{"formula": "gas-phase adduct of Ta(CH3O)5 with HCl preceding protonolysis to Ta(CH3O)4Cl and CH3OH", "case": "total electron spin 0", "xc": "ωB97X-D3(BJ)", "H-O bond distance (bond that forms during the reaction) [Å]": 1.71, "H-O Mayer bond order (bond formed by the reaction)": 0.07}
{"formula": "NH2NH adsorbed on Mo(321) already carrying 6.3 I adatoms per square nanometre", "case": "1.11 nm² surface supercell", "xc": "optB88-vdW//rev-vdW-DF2", "remark": "the same calculation in rev-vdW-DF2 missed its lab check on clean surfaces", "formation energy w.r.t. NH3(g) + H2(g) [eV]": 0.30, "change in adsorption energy relative to the clean surface (positive = weaker binding) [eV]": 0.66}
{"formula": "dissociation step Ir(CH2CHCH2)(CO)3(ad) → Ir(CO)3(ad) + CH2CHCH2(ad) on Ir(111) precovered with 3.1 × 10¹⁴ CH2CHCH2/cm²", "case": "1.61 nm² surface supercell", "xc": "harmonic transition-state theory on RPBE//rev-vdW-DF2", "remark": "a bond is so stretched that an adsorbate may be little more than its pieces; a ligand is bound by another atom than usual; the barrier may be far too high, as the path may not begin at the reactant's lowest pose; may be too fast, as any rise to the separated fragments isn't counted; the reactant is unbound in this method, so this means little", "log10(kf/s⁻¹) at 200 °C": 6.7, "log10(kf/s⁻¹) at 300 °C": 7.9, "log10(kf/s⁻¹) at 400 °C": 8.8}
{"formula": "NH2 adsorption complex on OH-covered amorphous Ta2O5, with 4.7 OH groups/nm²", "case": "undissociated, 0.79 molecules/nm²", "xc": "r2SCAN+rVV10", "remark": "one small patch, and a learned potential made the glass; the surface is metastable, as it has a lower form; at best metastable, as a reacted form is lower in r2SCAN+rVV10", "adsorbate net charge from Bader analysis [e]": 0.01, "vacuum-level change caused by the adsorbate [eV]": -0.04, "unsigned net spin moment of the adsorbate by Hirshfeld population analysis [μB]": 0.83}
{"formula": "NH2/NH-terminated β-Si3N4(0001) (6.0 NH2 nm⁻², 6.0 NH nm⁻²)", "case": "band of the bend of NH bonded to two Si (the lower in wavenumber of 2 such; one mode per cell) at the reacting site before the step N-H* + Ru(EtCp)(dmpd) → N-Ru(EtCp)* + Hdmpd (dmpd = 2,4-dimethylpentadienyl), 1.5 nm² supercell", "xc": "rev-vdW-DF2", "remark": "such values missed their lab check in r2SCAN+rVV10; less sure, as it couples to atoms that were held", "harmonic vibrational frequency [cm⁻¹]": 781}
{"formula": "4H-SiC(0001), with one OH on each top Si atom", "case": "band of the Si-O stretch of OH bonded to Si (mixed with the motion of the slab's own bonds; bend of OH bonded to Si; 7 modes per cell) at the reacting site after the step O-H* + MoO2Cl2 → O-MoO2Cl* + HCl, 1.0 nm² cell", "xc": "PBEsol", "remark": "an idealized termination; the product may have lower forms", "intensity-weighted centroid of the harmonic frequencies [cm⁻¹]": 863}
{"formula": "gas-phase ligand exchange Co(tmeda)Cl2 + SiH2I2 → Co(tmeda)ClI + SiH2ClI", "case": "tmeda: tetramethylethylenediamine", "xc": "transition-state theory with Eckart tunneling on ωB97M-V//ωB97X-D3(BJ)", "remark": "not checked against measurements", "log10 of the high-pressure-limit rate constant (cm³ molecule⁻¹ s⁻¹) at 100 °C": -22.9, "log10 of the high-pressure-limit rate constant (cm³ molecule⁻¹ s⁻¹) at 200 °C": -21.5, "log10 of the high-pressure-limit rate constant (cm³ molecule⁻¹ s⁻¹) at 300 °C": -20.6, "log10 of the high-pressure-limit rate constant (cm³ molecule⁻¹ s⁻¹) at 400 °C": -20.0}
{"formula": "Sc-N bond cleavage of Sc(OH)2(H2O)-NHSc(OH)2(H2O) by aqueous H2O2 on a path conserving the O-O bond of H2O2, with Sc(OH)2(H2O)-NHSc(OH)2(H2O) a cluster model of ScN", "case": "1 M etchant, 3 more waters treated explicitly, bond from the metal to the incoming group forms first", "xc": "ωB97M-V/SMD//B3LYP-D4", "remark": "this method missed its lab check; the change with temperature is unreliable; the metal has fewer neighbors than in many solids, so may react far more easily than its film; the metal may hold too few waters; ωB97M-V's barriers on metals are below measured ones; forms with a further bridge, which can be much lower, were left out", "Gibbs energy of activation at 80 °C taken as the largest increase from the reactants or any preceding minimum on or off the reaction path [kJ mol⁻¹]": 57.7}